First-principles data

## single Co interstitial in amorphous SiO2 containing one OH group for every six Si atoms, in charge state -1, EF = (E_VBM + E_CBM)/2, averaged over the most favourable site per cell
r2SCAN+rVV10 on r2SCAN geometries results
remark: not checked against measurements; the glass is a bond-switching model
dissolution energy relative to bulk Co: 3.69 eV
E_sol (ref. free Co atom): -1.21 eV